the RPA on parting layers (on PBEsol's orbitals, with r2SCAN+rVV10's spacing and relaxation) predicts that Sn₂(OH)Cl₂F₃ (space group P1) has a RPA exfoliation energy of 17.0 meV/Å².
r2SCAN+rVV10 predicts that LiAgF₄ (space group C2/c) has a calculated band gap of 1.71 eV.
r2SCAN+U predicts that Cd₂CoTeO₆ (space group P2₁/c) has a net magnetic moment μ of 0.00 μ_B/atom.
DFT-r2SCAN gives TcSi₂₃O₄₇F (space group P1) a mean atomic volume of 12.7 Å^3/atom.
DFT-r2SCAN predicts that Ta₃Ag₂Au₂ (space group I4/mmm) has a net magnetic moment μ of 0.00 μ_B/atom.
DFT-r2SCAN predicts that TiSi₂As₂SeS (space group Pnma) has a formation energy from the elements of -0.65 eV/atom.
DFT-r2SCAN gives Ni₃In₂Si₃O₁₂ (space group Pnma) a bulk modulus of 127 GPa.
r2SCAN+rVV10 gives CaPb2Y7Bi6Te24 (space group R3m) a D_calc of 6.46 g/cm^3, an energy of cohesion of 3.75 eV/atom and an electronic DOS g(E_F) of 0.451 per eV per atom.